Computed values

Pb4SeTe2S (space group Cmmm)
functional: SevenNet-0 (machine-learned potential)
remark: doubtful: the cell and its end members may not have kept one structure
energy of mixing from Pb4SeTe3 and Pb4SeS3 in the Cmmm structure: 38.32 meV/atom

Pb4SeTeS2 (space group Cmmm)
functional: r²SCAN
remark: doubtful: the cell and its end members may not have kept one structure
energy of mixing from Pb4SeTe3 and Pb4SeS3 in the Cmmm structure: 40.77 meV/atom